Q: What does RPBE at r²SCAN's lattice give for a complex of a nitrogen-on-oxygen antisite defect and a fluorine atom occupying an oxygen lattice site in sinoite (Si2N2O) (Cs geometry, charge q = 0)?
A: The interatomic distance d_N–Si from the defect N, averaged over 2 adjacent Si atoms is 1.629 Å and the interatomic distance d_F–Si from the defect F, averaged over 2 adjacent Si atoms is 1.803 Å.

Task: estimate the r2SCAN result for N on O's site next to interstitial Na in α-quartz SiO2 (space group P3221) (charge +1, C1 symmetry).
Answer: interatomic distance d_N–Si from the defect N, averaged over 2 adjacent Si atoms 1.723 Å and net integrated spin magnetization 1 Bohr magnetons